{"formula": "tetragonal Cd1 Mg6 O8 Zn1", "sg": "P4/mmm, No. 123", "xc": "r²SCAN", "electronic permittivity": 3.51, "ionic permittivity": 11.0, "refractive index": 1.87, "birefringence": 0.008, "reflectance below the gap": 0.092, "electronic polarisability [Å³ per formula unit]": 17.4}